Computed values

With r²SCAN, harmonic, we obtain for Tb2Co2GeC (Immm) an RMS displacement of Ge along one axis at 298 K (r2SCAN) of 0.092 angstrom. With r²SCAN, harmonic, we obtain for Sc9Mo11Ge4Si12 (Pm) (element: Ge) an RMS displacement of Ge along one axis at 298 K (r2SCAN) of 0.06 angstrom. With r²SCAN, harmonic, we obtain for Tb11CdAuGe11O42 (P-3m1) (element: Ge) an RMS displacement of Ge along one axis at 298 K (r2SCAN) of 0.052 angstrom.